SevenNet-0 (machine-learned potential) predicts that a neutral In vacancy (site 1 of 2) in ZnIn₂Se₄ (space group No. 82) (35 atoms per supercell, pure elements as reference) (remark: doubtful) has a ΔEf of 3.28 eV.